[PBE0-D3(BJ)//ωB97X-D3(BJ)] gaseous Fe(chd)(CO)3, name: tricarbonyl(1,3-cyclohexadiene)iron (remark: not checked against measurements; the double hybrid and the other functionals disagree): vertical IE = 7.87 eV, adiabatic ionization energy = 7.27 eV, electron affinity (adiabatic, anion rearranged) = 0.90 eV, vertical detachment energy of the isomerized anion = 2.55 eV
[r²SCAN] a-InGaZnO (In:Ga:Zn = 10:1:1), Ga atom (bonded to 4 O at 1.82 to 1.88 Å), defect-free quenched configuration #6 (remark: such values missed their lab check; a learned potential made the glass): C_Q(⁷¹Ga) = 12.2 MHz, asymmetry parameter η of the electric field gradient tensor = 0.68
[rev-vdW-DF2] alpha-cristobalite SiO2 (101) surface carrying 4.9 × 10¹⁴ single silanols/cm², band of the O-H stretch of weakly hydrogen-bonded OH bonded to Si (mixed with the O-H stretch of weakly hydrogen-bonded OH bonded to Hf and Si; one mode per cell) at the reacting site after the step O-HfBr3* + H → O-HfBr2* + HBr (earlier: HfBr4 binds at O-H and loses Br as HBr), cell area 1.6 nm² (remark: not checked against measurements; the product may have lower forms): IIR per cell (E ⊥ surface) = 130 km/mol
[DD-r2SCAN] ZnSe (zinc monoselenide), Au on the Zn site, lowest formation energy configuration for each q (remark: not checked against measurements): lowest eigenvalue of the elastic dipole tensor in charge state 0 (positive for lattice expansion) = -0.5 eV, middle principal value of the elastic dipole tensor Pij at q = 0 (positive = expands the crystal) = 3.7 eV, largest principal value of the elastic dipole tensor in charge state 0 (positive for lattice expansion) = 3.7 eV
[r²SCAN] 4H-carborundum, pair made of Ge on the Si site and Ge on the Si site, 4H polytype, charge 0, on the Si site with 4 C at 1.89 to 1.90 Å, atom: Ge with 4 C at 1.95 to 1.97 Å, part of the defect: Ge Bader charge q (ground state) = 1.50 e
[r²SCAN] monoclinic hafnium(IV) oxide (P21/c), oxygen divacancy, on O bonded to 3 Hf at 2.08 Å on average and O bonded to 3 Hf at 2.08 Å on average, magnetization 1 μB per cell at charge +3 and 0 μB per cell at charge +2 (remark: the pair isn't bound at some charges; such barriers missed their lab check, and real ones can be far lower): Marcus-theory energy barrier to electron capture, initial charge +3 = 0.36 eV
[PBEsol on HSE06 geometries] alpha-Al2O3 (R-3c), Ir on Al's site, charge -2, spin 1, about C3 symmetry, nucleus: Al with 6 O at 1.81 to 2.08 Å, 2.76 Å from the atom with the most spin, mean of 3 alike (remark: this charge is never the stable one; the isotropic part lacks core polarization): ²⁷Al isotropic hyperfine coupling constant = -1.76 MHz, b(²⁷Al) = (A∥ − A_iso)/2 = 0.82 MHz
[r²SCAN] V_Si near the SiO2/Si0.75Ge0.25(110) interface (Si0.75Ge0.25 pseudomorphic to Si), 8.7 Å into the Si0.75Ge0.25 from interface 1, at a site bonded to 4 Si, Fermi level at the VBM of Si0.75Ge0.25, against Si (remark: one site in one model; a nearby site is lower; a lower state of another sort isn't counted; not converged with the cell's size; not checked against measurements): E_f (q = +1) = 4.14 eV
[RPBE//rev-vdW-DF2] adsorbed Mo(PF3)6 on Mo(110) with preadsorbed H at 4.6 atoms/nm², surface cell area 1.75 nm² (remark: the same calculation in rev-vdW-DF2 missed its lab check on clean surfaces; a ligand is bound by another atom than usual; it binds differently on the clean surface): ΔE_ads relative to the clean surface (positive = weaker adsorption) = 0.30 eV
[r2SCAN ΔSCF on r2SCAN+rVV10 geometries] (2×1)-reconstructed Si(100) surface with one Si–OH and one Si–H per dimer, all Si–OH on the same side of the row, Ti atom (in C4H12O4Ti; bonded to 4 O, and to O of the surface) of reacted Ti(OMe)4 (turned into C4H13O5Ti (with OH from the slab, on Si)), areal coverage of 0.85 per square nanometer (remark: not checked against measurements; the surface is metastable, as it has a lower form; other products may be lower; less sure, as electrons probably drifted into a level that the hole pulls down; less sure for a transition metal in a compound): core-level Ti 2p3/2 binding-energy shift (relative to Ti bonded to 4 O in gaseous Ti(OMe)4) = -1.12 eV, final-state (screening) part of the Ti 2p3/2 shift (relative to Ti bonded to 4 O in gaseous Ti(OMe)4) = -2.00 eV
[binary-encounter-Bethe (BEB) theory on G0W0 levels//ωB97X-D3(BJ)] gaseous C5F10O, name: perfluoro(3-methyl-2-butanone) (remark: not checked against measurements): ionization rate constant Kiz for Maxwellian electrons at Te = 2 eV = 4.2e-17 m³/s, ionization rate constant Kiz for Maxwellian electrons at Te = 3 eV = 6.9e-16 m³/s, ionization rate constant Kiz for Maxwellian electrons at Te = 5 eV = 8.3e-15 m³/s, ionization rate constant Kiz for Maxwellian electrons at Te = 10 eV = 7.2e-14 m³/s
[r2SCAN ΔSCF on r2SCAN+rVV10 geometries] hydroxylated wurtzite ZnO(0001) with a bridging OH density of 5.6 × 10¹⁴ cm⁻², O atom (in C3H9O3Sn; bonded to C and Sn; one of 2 alike) of the adsorbed product of the step O-H* + Sn(OMe)4 → O-Sn(OMe)3* + MeOH, areal coverage of 0.92 per square nanometer (remark: not checked against measurements; the slab has an unscreened polarization field; the product may have lower forms): core-level O 1s binding-energy shift (relative to O bonded to C and Sn in gaseous Sn(OMe)4) = -3.13 eV, initial-state part of the O 1s shift (relative to O bonded to C and Sn in gaseous Sn(OMe)4) = -1.95 eV, final-state (screening) part of the O 1s shift (relative to O bonded to C and Sn in gaseous Sn(OMe)4) = -1.18 eV